Calculated properties

[DFT (LDA)] TaNbMo2 (Cmm2), (010) surface, 9.2 Å film: density of states N(E) averaged over approximately EF ± 0.2 eV = 0.878 states/eV per atom
[DFT (LDA)] Au₅Cu₄Ga₂(100) surface (C2/m), thickness t = 4.3 Å (remark: doubtful): density of states N(E) averaged over approximately EF ± 0.2 eV = 0.277 states/eV per atom
[DFT (PBEsol)] MgZn₂(001) surface (C2/c), thickness t = 4.8 Å: density of states N(E) averaged over approximately EF ± 0.2 eV = 0.442 states/eV per atom
[DFT (PBEsol)] Y₇Pt₂Se₂(010) surface (Imm2), thickness t = 22.6 Å: density of states N(E) averaged over approximately EF ± 0.2 eV = 0.938 states/eV per atom
[AM05] LaAuZn₂In (I4̄m2): density of states N(E) averaged over approximately EF ± 0.2 eV = 0.695 states/eV per atom
[DFT (r2SCAN)] Cu₂NiO₃(010) surface (Pmmn), thickness t = 4.7 Å (remark: not the ground state): density of states N(E) averaged over approximately EF ± 0.2 eV = 0.625 states/eV per atom, spin polarization near the Fermi level = 3.86 %
[AM05] TiNbC(112̄0) surface (R3m), thickness t = 4.6 Å (remark: doubtful: the k-mesh, or the interpolation on it, may be too coarse): density of states N(E) averaged over approximately EF ± 0.2 eV = 1.125 states/eV per atom
[DFT (LDA)] ThNiSi(110) surface (I4₁md), thickness t = 4.3 Å: density of states N(E) averaged over approximately EF ± 0.2 eV = 0.728 states/eV per atom
[HISS] LuPb₂(100) surface (I4/mmm), thickness t = 7.7 Å: density of states N(E) averaged over approximately EF ± 0.2 eV = 0.757 states/eV per atom
[r2SCAN+rVV10] PtPd₂Cu(010) surface (Cmcm), thickness t = 7.7 Å (remark: doubtful): density of states N(E) averaged over approximately EF ± 0.2 eV = 1.338 states/eV per atom
[rMS-RPBEl] Ti₂Mo₅(0001) surface (R3̄m), thickness t = 19.1 Å: density of states N(E) averaged over approximately EF ± 0.2 eV = 0.879 states/eV per atom
[DFT (PBEsol)] ScNiP(010) surface (Pnma), thickness t = 5.6 Å: density of states N(E) averaged over approximately EF ± 0.2 eV = 0.741 states/eV per atom
[DFT (r2SCAN)] Hf3NbAl2C2 (P3m1), (11-20) surface, 8.0 Å film: density of states N(E) averaged over approximately EF ± 0.2 eV = 0.540 states/eV per atom
[DFT (r2SCAN)] MoGeSi(100) surface (P4/nmm), thickness t = 3.4 Å: density of states N(E) averaged over approximately EF ± 0.2 eV = 0.381 states/eV per atom
[AM05] Fe₃Pt₄Ni₂(100) surface (C2/m), thickness t = 7.8 Å: density of states N(E) averaged over approximately EF ± 0.2 eV = 1.107 states/eV per atom, maximum atom-resolved spin moment = 3.149 μ_B
[DFT (r2SCAN)] Sr₂InSn (P2₁/m): density of states N(E) averaged over approximately EF ± 0.2 eV = 0.525 states/eV per atom
[HSE12] FeCo5 (P4/mmm), (101) surface, 14.3 Å film (remark: doubtful: the run may have ended in a false, metastable or unconverged electronic or spin state): density of states N(E) averaged over approximately EF ± 0.2 eV = 0.191 states/eV per atom, spin polarization near the Fermi level = 4.67 %
[DFT (r2SCAN)] V4Rh4Co (I4/mmm), (001) surface, 7.3 Å film: density of states N(E) averaged over approximately EF ± 0.2 eV = 1.296 states/eV per atom
[DFT (PBEsol)] YNb₂O₆(010) surface (C2/m), thickness t = 3.8 Å: density of states N(E) averaged over approximately EF ± 0.2 eV = 0.319 states/eV per atom
[vdW-DF3-opt1] La₃N₂S (P3̄m1): density of states N(E) averaged over approximately EF ± 0.2 eV = 0.234 states/eV per atom
[DFT (PBEsol)] LaPtPdIn, thin film exposing the (101̄0) face, ≈8-Å-thick layer: density of states N(E) averaged over approximately EF ± 0.2 eV = 0.589 states/eV per atom
[DFT (PBEsol)] CoPt₂Ge₄ (C2/m): density of states N(E) averaged over approximately EF ± 0.2 eV = 0.324 states/eV per atom, G_VRH = 69.74 GPa, Young's modulus (Voigt–Reuss–Hill average) = 180.3 GPa, νH = 0.293, aggregate compressional wave velocity VP = 4.615 km s⁻¹, transverse sound velocity vt of the polycrystalline aggregate = 2.497 km s⁻¹
[DFT (r2SCAN)] Fe₃Ge(110) surface (Fm3̄m), thickness t = 6.0 Å: density of states N(E) averaged over approximately EF ± 0.2 eV = 0.660 states/eV per atom, maximum atom-resolved spin moment = 2.907 μ_B
[DFT (r2SCAN)] MgSc₂N(112̄0) surface (P6₃/mmc), thickness t = 4.8 Å: density of states N(E) averaged over approximately EF ± 0.2 eV = 1.109 states/eV per atom
[DFT (PBEsol)] Y₅Te, thin film exposing the (110) face, ≈13-Å-thick layer: density of states N(E) averaged over approximately EF ± 0.2 eV = 1.403 states/eV per atom
[HSEsol] Au₄Si (I4̄2m): density of states N(E) averaged over approximately EF ± 0.2 eV = 0.086 states/eV per atom
[DFT (LDA)] NbTe5 (Cmcm), sheet, 2 layers: density of states N(E) averaged over approximately EF ± 0.2 eV = 0.447 states/eV per atom
[MGGAC] Pd₂Te₃ (R3̄c): density of states N(E) averaged over approximately EF ± 0.2 eV = 0.512 states/eV per atom
[DFT (PBEsol)] IrCo₅(010) surface (Cm), thickness t = 7.6 Å: density of states N(E) averaged over approximately EF ± 0.2 eV = 1.112 states/eV per atom, spin polarization near the Fermi level = -47.66 %, maximum atom-resolved spin moment = 1.968 μ_B
[BEEF-vdW] Au₅Ga₂Ge₂ (C2/m): density of states N(E) averaged over approximately EF ± 0.2 eV = 0.380 states/eV per atom
[hybrid DFT (HSE06)] Ge₂SbS₃ (P2₁/m), 2D slab, 2 layers thick: density of states N(E) averaged over approximately EF ± 0.2 eV = 0.127 states/eV per atom
[DFT (r2SCAN)] Ti₃Co₂Cu₃(101̄0) surface (P6̄2m), thickness t = 16.8 Å: density of states N(E) averaged over approximately EF ± 0.2 eV = 0.704 states/eV per atom